Calculated properties

We ran r2SCAN+rVV10 on a Cl atom (in Cl3Ta; bonded to Ta; accepting an H bond from O; Cl-Ta 2.33 Å; one of 2 alike) of the adsorbed product of the step O-H* + O-TaCl4* → (O)2TaCl3* + HCl (earlier: TaCl5 binds at O-H and loses Cl as HCl) on amorphous SiO2 surface at a coverage of 4.1 OH per nm² (adsorbate coverage of 0.69 per nm²) (remark: one small patch, and a learned potential made the glass; the surface is metastable, as it has a lower form; the product may have lower forms) and found that its acceptor···H separation in the H bond accepted from O–H is 2.46 Å and its height above the topmost non-hydrogen atom of the adsorbate-free surface is 1.7 Å.